compound; space group; case; functional; remark; result
ZrHfO4; P2/c, monoclinic; -; PBE; -; wavenumber of the lowest-lying optical phonon at the Brillouin zone centre (negative if imaginary) 111.0 cm^-1
SnSiO4; C2/c; -; MACE-MPA-0+D3(BJ) (machine-learned potential); -; wavenumber of the lowest-lying optical phonon at the Brillouin zone centre (negative if imaginary) -141.1 cm^-1
NaCl-type CeO; -; biaxial ε∥ = -1.5%, (111) plane; r²SCAN; -; wavenumber of the lowest-lying optical phonon at the Brillouin zone centre (negative if imaginary) 366.4 cm^-1
ZnHg3S4; Cm, monoclinic; -; Stillinger-Weber (force field); -; wavenumber of the lowest-lying optical phonon at the Brillouin zone centre (negative if imaginary) 54.56 cm^-1
Ga2AlAs3; P3m1, trigonal; biaxial ε∥ = +1.5%, (0001) plane; PBEsol; -; wavenumber of the lowest-lying optical phonon at the Brillouin zone centre (negative if imaginary) 54.33 cm^-1
ZrHf3N4; R-3m, rhombohedral; -; SevenNet-l3i5 (machine-learned potential); -; wavenumber of the lowest-lying optical phonon at the Brillouin zone centre (negative if imaginary) 82.06 cm^-1
rock-salt CsI; -; biaxial ε∥ = +1.5%, (001) plane; PET-MAD-S 1.6 (machine-learned potential); -; wavenumber of the lowest-lying optical phonon at the Brillouin zone centre (negative if imaginary) 55.37 cm^-1
SrFe2ZrO6; P4/mmm; -; SevenNet-0 (machine-learned potential); -; wavenumber of the lowest-lying optical phonon at the Brillouin zone centre (negative if imaginary) -268.2 cm^-1
Sc2InAlN4; Cm; at 10 GPa; PBE; -; "wavenumber of the lowest-lying optical phonon at the Brillouin zone centre (negative if imaginary) 156.4 cm^-1; orientationally averaged electronic relative permittivity εr,∞ 8.525"
Ca3AlN3; P4/mmm, tetragonal; -; MACE-MPA-0 (machine-learned potential); -; wavenumber of the lowest-lying optical phonon at the Brillouin zone centre (negative if imaginary) 105.5 cm^-1
FeAuNi2; Pmma; -; PET-OMat-S (machine-learned potential); -; wavenumber of the lowest-lying optical phonon at the Brillouin zone centre (negative if imaginary) 75.38 cm^-1
TaNbC2; P-6m2, hexagonal; biaxial ε∥ = -0.8%, (0001) plane; LDA; -; wavenumber of the lowest-lying optical phonon at the Brillouin zone centre (negative if imaginary) 131.1 cm^-1
Al2AsSb; P3m1, trigonal; -; PET-OMat-S+D3(BJ) (machine-learned potential); -; wavenumber of the lowest-lying optical phonon at the Brillouin zone centre (negative if imaginary) 34.48 cm^-1
Ni8GeSi7; Pm, monoclinic; -; SevenNet-0 (machine-learned potential); -; wavenumber of the lowest-lying optical phonon at the Brillouin zone centre (negative if imaginary) 72.74 cm^-1
Cd5HgS2Se4; P3m1; -; Stillinger-Weber (force field); -; wavenumber of the lowest-lying optical phonon at the Brillouin zone centre (negative if imaginary) 32.60 cm^-1
Ti5W3C4; R3m, rhombohedral; -; PET-MAD-S 1.6 (machine-learned potential); -; wavenumber of the lowest-lying optical phonon at the Brillouin zone centre (negative if imaginary) 25.68 cm^-1
CuAu-ordered Ga2AsSb; P-4m2, tetragonal; biaxial ε∥ = +2.4%, (001) plane; MACE-MPA-0 (machine-learned potential); -; wavenumber of the lowest-lying optical phonon at the Brillouin zone centre (negative if imaginary) 65.97 cm^-1
BN; P-6m2, hexagonal; applied [1-100]–[0001] shear of +2.25%; LDA; doubtful: differences from other cells or methods may come from unequal k-meshes, smearings or other settings; wavenumber of the lowest-lying optical phonon at the Brillouin zone centre (negative if imaginary) 51.69 cm^-1
Ga8Te2Se3S3; Cm, monoclinic; -; PET-OMat-S+D3(BJ) (machine-learned potential); -; wavenumber of the lowest-lying optical phonon at the Brillouin zone centre (negative if imaginary) 40.93 cm^-1
MoS2; -; two-dimensional crystal; RPBE; -; wavenumber of the lowest-lying optical phonon at the Brillouin zone centre (negative if imaginary) 271.8 cm^-1
W2Cr; P-3m1; -; MACE-MPA-0 (machine-learned potential); -; wavenumber of the lowest-lying optical phonon at the Brillouin zone centre (negative if imaginary) 60.60 cm^-1
KAgCl2; P4/mmm; -; PET-OMat-S (machine-learned potential); -; wavenumber of the lowest-lying optical phonon at the Brillouin zone centre (negative if imaginary) -66.01 cm^-1
cubic SrSnO3; Pm-3m, cubic; -; PBEsol; -; wavenumber of the lowest-lying optical phonon at the Brillouin zone centre (negative if imaginary) 60.67 cm^-1
SnGeO4; Cmmm, orthorhombic; applied [010]–[001] shear of +1.5%; PBE; -; wavenumber of the lowest-lying optical phonon at the Brillouin zone centre (negative if imaginary) 120.4 cm^-1